| Crystal | Symmetry | Case | Theory | Remark | Result |
|---|---|---|---|---|---|
| gaseous HMe-amd | - | 10 Pa in 100 Pa of N2, HMe-amd: N,N'-dimethylacetamidine | unimolecular rate theory on ωB97M(2)//PBE0-D3(BJ) | the same calculation in ωB97M-V missed its lab check on main-group rates; faster routes may be missing | log10 of an upper bound on the total one-step unimolecular decomposition rate in s⁻¹ at 100 °C -26.9; log10 of an upper bound on the total one-step unimolecular decomposition rate in s⁻¹ at 200 °C -17.2; log10 of an upper bound on the total one-step unimolecular decomposition rate in s⁻¹ at 300 °C -10.8; log10 of an upper bound on the total one-step unimolecular decomposition rate in s⁻¹ at 400 °C -6.3; temperature at which the upper bound on the total single-step unimolecular decomposition rate constant reaches 0.01 s⁻¹ 540 °C |
| ionizing collision of an electron with a free BiI2 molecule producing BiI + I⁺ + 2e | - | - | PBE0-D3(BJ)//ωB97X-D3(BJ) | not checked against measurements | 0 K thermochemical limit for the reaction 12.16 eV |
| MgO | - | lithium-on-magnesium substitution, minimum-energy configuration at every charge state | DD-r²SCAN | not checked against measurements | diagonal component of the isotropic elastic dipole tensor, P11 = P22 = P33 (charge state -1, EF at VBM, positive for lattice expansion) 0.3 eV |
| (2×2)-O_fcc/Ir(111) at θ_O = 0.25 | - | surface O atom (bonded to Ir, and to Mo of the adsorbate; 0.8 Å above the adsorbate-free surface's top heavy atom) beside intact adsorbed MoO2Cl2, adsorption density 0.98 nm⁻² | r²SCAN ΔSCF on r²SCAN+rVV10 geometries | its lab check passed, but had no case like this; a bond of the surface opens | O 1s core-level binding energy (CLBE, Fermi-level reference, aligned to one measured peak) 529.78 eV |
| tungstenite (WS2) | P63/mmc, hexagonal | titanium-on-tungsten substitution, 2H polytype, at the measured lattice, charge -2, atom: W with 6 S at 2.40 Å, 3.2 Å from the defect | PBEsol ΔSCF on r²SCAN geometries | such values missed their lab check, which had only other elements | W 4f binding energy shift with respect to the pristine bulk -1.00 eV |
| gaseous Ni(NH3) | - | name: amminenickel | r²SCAN-D4//ωB97X-D3(BJ) | a ground state's spin is unsure | Eel(S = 1) − Eel(S = 0) -0.10 eV |
| α-Pd3Nb | - | monocrystalline with (001) top facet, current flow along [100], zero surface specularity | r²SCAN + a Boltzmann size-effect model | not checked against measurements; its bulk resistivity comes from a calculation that missed its lab check | electrical resistivity at T = 295 K for a square cross-section interconnect line with 5 nm width 29.8 μΩ cm; electrical resistivity at T = 295 K for a square cross-section interconnect line with 10 nm width 21.0 μΩ cm; electrical resistivity at T = 295 K for a square cross-section interconnect line with 20 nm width 16.2 μΩ cm |
| RuAl(110) (clean surface) | - | surface Ru atom (bonded to 6 Al and 4 Ru, and to O of the adsorbate; 0.1 Å above the adsorbate-free surface's top heavy atom; one of 4 alike) beside intact adsorbed RuO4, adsorption density 1.00 nm⁻² | r²SCAN+rVV10 | partly dissociated, with a bond stretched by over 18%; at best metastable, as a reacted form is lower | minimum Ru–Al bond length 2.49 Å; longest Ru–Al bond 2.66 Å; Ru-Ru bond length (min) 2.94 Å; maximum bond distance r_max(Ru–Ru) 3.07 Å; distance from surface Ru to the bonded O atom of the adsorbate 2.08 Å |
| gaseous Mo(NtBu)2Cl2 | - | - | PBE0-D3(BJ) | - | Mo-N internuclear separation (center-ligand) 1.712 Å; Mo-Cl internuclear separation (center-ligand) 2.288 Å; q(Mo) of the central atom, IAO 1.28 e; Q_Bader of the central Mo 2.20 e |
| zinc-blende GeSi | F-43m | interstitial W, ordered model, neutral, 1e20 defects/cm³, 300 K, relaxation-time approximation | HSE06 (partly with r²SCAN force constants) + T-matrix and Boltzmann transport | the same calculation in r2SCAN missed its lab check; from a small supercell, whose images affect the defect strongly; the real, disordered material conducts heat much less well | frequency below which phonons contribute 50% of κL 1.2 THz; phonon mean free path ℓ at which the normalised accumulated κ is 50% 840 nm |
| PtHfSi | Pnma, orthorhombic | at the r2SCAN equilibrium geometry, lattice constants ordered b < a < c | r²SCAN + SOC | its Fermi surface is small, so slight doping could change this greatly | average Fermi velocity 3.20 ×10⁵ m/s |
| GaN(10-10) (clean surface) | - | surface Ga atom (bonded to 3 N, and to F of the adsorbate; level with the adsorbate-free surface's top heavy atom) beside reacted HF (split into F (on Ga) and H (on N)), adsorption density 1.01 nm⁻² | PBEsol ΔSCF on r²SCAN+rVV10 geometries | its lab check passed, but had no case like this; its calibration, in a metal, may not carry over; other products may be lower | Ga 2p3/2 XPS binding energy referred to the vacuum level of the surface before adsorption and calibrated to a single measured peak 1121.85 eV |
| polar orthorhombic (Pca21) ZrO2 with Ca on 3.12% of the cation sites and Nb on 6.25% of the cation sites | - | fully relaxed, single Zr29Nb2CaO64 SQS | hybrid DFT (HSE06) | not checked against measurements | average ion-clamped dielectric constant ε∞ 4.72 |
| 4H-SiC | - | magnesium-on-silicon substitution neighboring a hydrogen interstitial, 4H phase, +1 charge state, spin-1 state, on the Si k site, near-Cs symmetry | hybrid DFT (HSE06) | such values missed their lab check; not corrected for spin contamination | spin-spin dipolar zero-field splitting parameter D 1512 MHz; magnitude of the zero-field splitting parameter E (spin-spin contribution only) 157 MHz |
| neutral Si atom interacting with a neutral Mo atom in vacuum | - | lowest state identified, atoms colliding head-on, vs. initial relative kinetic energy | scalar-relativistic r²SCAN | not checked against measurements | distance of closest approach at 1000 eV 0.520 Å; distance of closest approach at 3000 eV 0.3488 Å |
| W in place of one Si atom 0.6 Å below the Si-terminated hexagonal MoSi2(10-11) surface | - | - | RPBE on rescaled rev-vdW-DF2 geometries | the same calculation in rev-vdW-DF2 missed its lab check on pure metals | reaction energy ΔE for host + W(s) → W-substituted host + Si(s) 2.07 eV; solute segregation energy (zero at the corresponding site 4.5 Å deep, negative where this site is more stable) -0.37 eV |
| amorphous In-Zn-O with In:Zn = 2:1 | - | O atom (of a hydroxyl; neighbours Zn at 2.04 Å (which has 4 O), In at 2.21 Å (6 O), In at 2.27 Å (5 O); H at 0.981 Å; 0.98 Å from the defect) at interstitial H (charge +1; as a hydroxyl; nearest metals Zn at 2.4 Å, Zn at 2.5 Å, In at 2.6 Å, In at 2.7 Å and In at 2.9 Å) | LAK on r²SCAN geometries | such values missed their lab check; a learned potential made the glass | C_Q (e²qQ/h) of ¹⁷O -5.68 MHz; quadrupolar asymmetry 0.08 |
| freestanding ZrO2 membrane with (011) faces and 8 cation layers, derived from the polar oIII polymorph (Pca2_1) | - | polar c axis, 38 Å² surface cell with 3 H2O adsorbed per face and 1 H⁺ moved from the P+ face to the P− face | r²SCAN+rVV10 | not checked against measurements | relative change in interlayer spacing from the bulk value for cation layers 1 and 2 (layer 1 at the positive face of the polarisation) -6.7 %; relative change in interlayer spacing from the bulk value for cation layers 2 and 3 (layer 1 at the positive face of the polarisation) 3.1 %; relative change in interlayer spacing from the bulk value for cation layers 3 and 4 (layer 1 at the positive face of the polarisation) -1.2 %; relative change in interlayer spacing from the bulk value for cation layers 4 and 5 (layer 1 at the positive face of the polarisation) 0.5 %; relative change in interlayer spacing from the bulk value for cation layers 5 and 6 (layer 1 at the positive face of the polarisation) -0.5 %; relative change in interlayer spacing from the bulk value for cation layers 6 and 7 (layer 1 at the positive face of the polarisation) 1.4 % |
| isolated Pt_ad on θ-TaN(0001) (clean, Ta termination) | - | - | r²SCAN+rVV10 | this method missed its lab check on barriers; the program warned about an electronic state; the slab's magnetism may be an artefact | adatom migration barrier for hopping in the most favourable direction 0.545 eV |
| Al adatom on freestanding monolayer 1T-PtSe2 | - | - | rev-vdW-DF2 | depends on the cell's size; the same atoms are lower as another defect; not checked against measurements | E^f[D^0] with fcc Al as the Al reservoir 1.01 eV |
| Si | Fd-3m, cubic | recoil event initiated on the silicon sublattice, PKA coordinated by 4 Si, 144-atom supercell, 0 K, recoil direction [-0.33 -0.95 -1], 49° from the direction to a bonded neighbor, impact parameter 0.9 Å with the Si atom 3.7 Å ahead | r²SCAN molecular dynamics | not checked against measurements; may be too low, as the damage wasn't relaxed | displacement threshold Td for residual damage of any type 11.4 eV; displacement threshold energy Ed for creating a Frenkel pair of any atom 11.4 eV |
| gas-phase dissociative ionization e⁻ + GeF4(NCMe) → GeF4⁺ + MeCN + 2 e⁻ | - | NCMe: acetonitrile | r²SCAN-D4//ωB97X-D3(BJ) | not checked against measurements | 0 K thermochemical limit for the reaction 14.65 eV |
| O vacancy near the interface of SiO2 on Si0.75Ge0.25(001) strained to Si | - | 2.0 Å into the amorphous SiO2 from interface 1, total charge 0, reaction: Si-Si + H2 → Si-H + H-Si | HSE06 + transition-state theory with a kT/h prefactor | one path at one site in one model; may include a change elsewhere in the stack; not checked against measurements | decadic logarithm of the ZPVE-corrected rate constant of the reverse reaction in s⁻¹ at 125 °C -17.1; decadic logarithm of the ZPVE-corrected rate constant of the reverse reaction in s⁻¹ at 400 °C -4.6 |
| the gas-phase dissociative ionization e⁻ + ZrI3 → ZrI2 + I⁺ + 2 e⁻ | - | - | B2GP-PLYP-D3(BJ)//ωB97X-D3(BJ) | not checked against measurements; includes a large, rough spin-orbit shift | 0 K thermochemical limit for the reaction 14.14 eV |
| clean (100)-oriented TiN surface | - | reaction Hf(OiPr)4 → C12H27HfO4* + H* (by C-H scission, with the H going to the surface's N; Hf(OiPr)4 = tetraisopropoxohafnium), 1.78 nm² supercell | optB88-vdW//r²SCAN+rVV10 | r2SCAN+rVV10 missed its lab check on barriers | energy barrier with respect to the adsorbed state 1.36 eV; energy of the transition state with respect to the separated reactants -2.48 eV |
| the gas-phase dissociative electron attachment e⁻ + ScMe3 → ScMe2⁻ + CH3 | - | - | r²SCAN-D4//ωB97X-D3(BJ) | not checked against measurements | 0 K thermochemical limit for the reaction 1.94 eV |
| TiCp2Cl2 adsorbed on bare Cu(111) | - | non-dissociative adsorption, θ = 1.14 nm⁻² | rev-vdW-DF2 | the same calculation in r2SCAN+rVV10 missed its lab check | binding energy to the surface (negative if bound) -1.08 eV |
| non-crystalline In–Ga–Zn oxide with [In]:[Ga]:[Zn] = 3:1:2 | - | O atom (bonded to 2 In and 2 Zn at 1.93 to 2.19 Å), defect-free quenched configuration #2 | DFT (r2SCAN) | such values missed their lab check; a learned potential made the glass | C_Q (e²qQ/h) of ¹⁷O -2.12 MHz; quadrupolar asymmetry 0.55 |
| bare Ru(0001) | - | reaction HfCl4 → HfCl3* + Cl* at a full inhibitor layer of HCOOH (bound by HCOOH → CHO2* + ½ H2; 7.6 per nm²), 1.57 nm² cell | rev-vdW-DF2//r²SCAN+rVV10 | not checked against measurements; the inhibitors move aside, over an unknown barrier | ΔEr for forming the adsorbed products from the non-interacting reactants -0.18 eV |
| O-site Cl dopant in low-density a-InGaZnO4 (5.53 g/cc) | - | charge -1, as a chloride ion, with two electrons trapped near it, with Cl bonded to Zn at 2.34 Å, Zn at 2.35 Å | DFT (r2SCAN) | a learned potential made the glass; the ion has left its site, so it's more like an interstitial near a neutral vacancy | maximum harmonic wavenumber ν̃_max of the defect atoms, host held fixed 232 1/cm; net atomic charge of that Cl from Bader analysis -0.66 e |
| nickeline (NiAs) | P63/mmc, hexagonal | - | DFT (r2SCAN) | not checked against measurements; the lattice has imaginary phonons at 295 K in one or more functionals | combined area of the spin-up and spin-down Fermi surfaces 36.0 Å⁻²; average Fermi velocity 7.66 ×10⁵ m/s; g(EF), electronic density of states per atom at the Fermi level 0.453 states/(eV atom) |
| the gas-phase reaction Hf(NMe2)3(NEtMe) → HfH(NMe2)3 + MeN=CHMe | - | - | transition-state theory on ωB97M-V//PBE0-D3(BJ) | not checked against measurements; the saddle lies below the separated products | log10 of the HPL rate constant k∞ in s⁻¹ at 200 °C -4.8; log10 of the HPL rate constant k∞ in s⁻¹ at 300 °C -1.7; log10 of the HPL rate constant k∞ in s⁻¹ at 400 °C 0.6 |